SevenNet-l3i5 (machine-learned potential) run on Co2 Ni1 Ru1 Si8 (space group P4/mmm) finished: bulk modulus B = 172 GPa
LDA run on ordered Ga0.5Al0.5N (space group R-3m) finished: bulk modulus B = 257 GPa
SevenNet-0 (machine-learned potential) run on Mg1 S6 Zn5 (space group R3) finished: bulk modulus B = 67 GPa
SevenNet-0 (machine-learned potential) run on B1 yttrium arsenide finished: bulk modulus B = 73 GPa
MACE-MPA-0 (machine-learned potential) run on ordered HfS1.5Te0.5 (space group Ima2) finished: bulk modulus B = 36 GPa
MACE-MPA-0 (machine-learned potential) run on zinc-blende Si0.5Sn0.5 finished: bulk modulus B = 70 GPa
PET-OMat-S (machine-learned potential) run on In1 N2 Y1 (space group R-3m) finished: bulk modulus B = 152 GPa
PET-OMat-S (machine-learned potential) run on TiW5N6 (space group P-31m) finished: bulk modulus B = 356 GPa
MACE-MPA-0 (machine-learned potential) run on Li1 Mn1 Nb1 O4 (space group Imma) (remark: not the ground state) finished: bulk modulus B = 84 GPa
LDA run on ZrSe2 (space group P-3m1) finished: bulk modulus B = 38 GPa
LDA run on Pb3 S1 Se1 Te1 (space group P3m1) finished: bulk modulus B = 59 GPa
PET-OMat-S (machine-learned potential) run on Al6 As4 N1 P1 (space group Pmm2) finished: bulk modulus B = 77 GPa
PET-MAD-S 1.6 (machine-learned potential) run on Al2 Ga2 N1 P3 (space group Pm) finished: bulk modulus B = 99 GPa
SevenNet-l3i5 (machine-learned potential) run on MgZnTi2O6 (space group C2/c) finished: bulk modulus B = 54 GPa
PET-OMat-S (machine-learned potential) run on fluorite-type LuH2 (space group Fm-3m) finished: bulk modulus B = 88 GPa
SevenNet-l3i5 (machine-learned potential) run on ordered Rb0.5K0.5CdF3 (space group Fm-3m) finished: bulk modulus B = 56 GPa